According to r²SCAN, the (001) surface of SrScIr [P4/nmm] has a surface energy of 0.3 J/m².
According to r²SCAN, Bi2P3N7 [P-42_1m] has a volume of 12 Å³ per atom.
According to r²SCAN, ScTiTa2C3N [P4/nmm] has a magnetic moment of 0.0 μB per atom.
At the r2SCAN+rVV10 level, V2O5 [Fdd2] shows a magnetic moment of 0.0 μB per atom.
At the r2SCAN+rVV10 level, Tl2Sn2S5 [C2/c] shows a magnetic moment of 0.0 μB per atom.
According to r²SCAN, the (0001) surface of Zr3Bi2N2 [R-3m] has a surface energy of 0.1 J/m².
At the r²SCAN level, Zr4CuAl7 [R-3m] shows a formation energy of -0.6 eV per atom.
At the optB86b-vdW level, AlSiS3 [P-1] shows a magnetic moment of 0.0 μB per atom.